compound & case & method & remark & log₁₀ of the Arrhenius prefactor for the surface reaction starting from the adsorbed state, in s⁻¹, at 250 °C & log10 k$_{fwd}$ (k$_{fwd}$ in s⁻¹, adsorbed reactant) at 250 °C \\
\hline
bare Ru(0001) & reaction [C6H5N]H* + Hf(NMe2)4 → [C6H5N]Hf(NMe2)3* + HNMe2 (Hf(NMe2)4 = tetrakis(dimethylamido)hafnium) at a full inhibitor layer of aniline (bound by aniline → C6H6N* + ½ H2; 1.9 per nm²), 1.57 nm² cell, gas at 10 Pa & transition-state theory on r2SCAN+rVV10 & not checked against measurements; with estimated vibrations & 13.1 & 7.3 \\
clean Co(0001) & reaction [C5H7O2]* + CoCp2 → C5H5* + [C5H7O2]Co(C5H5)* (CoCp2 = bis(cyclopentadienyl)cobalt) at a full inhibitor layer of acetylacetone (enol) (bound by Hacac → C5H7O2* + ½ H2; 2.7 per nm²), 1.47 nm² supercell, gas pressure 10 Pa & transition-state theory on r2SCAN+rVV10 & not checked against measurements; a structure isn't fully relaxed; from a constrained structure, not a true saddle; with estimated vibrations & 11.2 & -19.0 \\
clean Cu(111) & reaction Ru(tmm)(CO)3 → Ru(tmm)(CO)2* + CO* (Ru(tmm)(CO)3 = tricarbonyl(trimethylenemethane)ruthenium) at a full inhibitor layer of CF3COOH (bound by CF3COOH → C2O2F3* + ½ H2; 6.1 per nm²), less one molecule per cell,, 1.48 nm² supercell, gas pressure 10 Pa & transition-state theory on r2SCAN+rVV10 & not checked against measurements; a surface atom is drawn up, over an unknown barrier; an unconfirmed saddle; the inhibitors move aside, over an unknown barrier; with estimated vibrations & 13.0 & -7.9 \\
amorphous Si3N4 with 4.3 NH2 and 4.3 NH per nm², carrying the product of Ru(dmbd)(CO)3 → Ru(dmbd)(CO)2* + CO & reaction Ru(dmbd)(CO)2* + H2 → RuH(CO)2(dmbd·H)*, 1.16 nm² supercell, gas pressure 10 Pa & transition-state theory on r2SCAN+rVV10 & not checked against measurements; a higher saddle may lie on the way; its edge-sharing tetrahedra may be unusually reactive; one patch of a glass that a learned potential made; the slab has a lower form & 10.7 & 2.1 \\